Simulation summary

According to r²SCANh, Ag2MgGeSe4 [I-4, no. 82] (remark: without LO-TO splitting) has a highest Γ-point phonon frequency of 282 cm⁻¹.

At the DFT-r2SCAN level, CuZn2AlS4 [I-42m, no. 121] (remark: without LO-TO splitting) shows a highest Γ-point phonon frequency of 437 cm⁻¹.